Calculated properties

[RPA@r²SCAN] cubic BiTi [Pm-3m]: formation energy from the elements = 0.0 eV/atom
[PBEsol] GaAlSb2 [Cm]: formation energy from the elements = 0.0 eV/atom
[mBEEF] Nb2MoWS10 [P-4m2] (remark: doubtful: it includes the strain energy of another functional's geometry): formation energy from the elements = -0.4 eV/atom
[MS-B86bl] tetragonal O5SeSn2 [P-421c] (remark: doubtful: it includes the strain energy of another functional's geometry): formation energy from the elements = -0.9 eV/atom
[PBEsol] Cr4Fe2PtNi3 [P4mm] (remark: doubtful): formation energy from the elements = 0.1 eV/atom
[r²SCAN] monoclinic O8W3Zr [Cm]: formation energy from the elements = -2.2 eV/atom
[vdW-DF-cx] rhombohedral K2O [R-3m] (remark: doubtful: it includes the strain energy of another functional's geometry): formation energy from the elements = -1.2 eV/atom; vs observed: K2O (Fm-3m): formation enthalpy -361.5 kJ/mol (298 K)
[r²SCAN] tetragonal Ag3Ga2Se6Tl [I-4]: formation energy from the elements = -0.4 eV/atom
[PBEsol] Ca3PdCu [P21/m]: formation energy from the elements = -0.3 eV/atom
[PBEsol] trigonal C8Si5Ta3 [P3m1]: formation energy from the elements = 0.0 eV/atom
[revTPSS] orthorhombic Al2GaN4Sc [Cmmm]: formation energy from the elements = -1.1 eV/atom
[MACE-MPA-0 (machine-learned potential)] rhombohedral CoFe4Sn2 [R-3m]: formation energy from the elements = 0.1 eV/atom
[r²SCAN] monoclinic Au4Ba3CdMg3 [Cm]: formation energy from the elements = -0.6 eV/atom
[SOGGA11] rhombohedral CoCrF6 [R-3]: formation energy from the elements = -2.0 eV/atom
[PBEsol] trigonal Co8MoNiTa2 [P3m1]: formation energy from the elements = -0.1 eV/atom
[MS-B86bl] trigonal CsP2TlZn2 [P-3m1]: formation energy from the elements = -0.2 eV/atom
[SCAN+rVV10] In2BiO5 [C2/c] (remark: doubtful: it includes the strain energy of another functional's geometry): formation energy from the elements = -1.5 eV/atom
[HSE06] orthorhombic AgCu3Si4Zr2 [C222] (remark: doubtful: it includes the strain energy of another functional's geometry): formation energy from the elements = -0.4 eV/atom
[optPBE-vdW] orthorhombic O5Sr2Ti2 [Pmmm] (remark: doubtful: it includes the strain energy of another functional's geometry): formation energy from the elements = -3.2 eV/atom
[optB88-vdW] tetragonal CdCuGaHgTe4 [I-4] (remark: doubtful: it includes the strain energy of another functional's geometry): formation energy from the elements = -0.2 eV/atom
[r²SCAN-L] TiCu6Al [Pmm2]: formation energy from the elements = -0.1 eV/atom
[rVV10] trigonal S6Se4Ti4V [P3m1]: formation energy from the elements = -1.2 eV/atom
[PBEsol] tetragonal Ga3Pt4ScSr2 [P-4m2]: formation energy from the elements = -0.9 eV/atom
[PET-OMat-S (machine-learned potential)] orthorhombic Cu2In [Pnma]: formation energy from the elements = 0.1 eV/atom; vs observed: Cu2In (η, P63/mmc): formation enthalpy -24 kJ/mol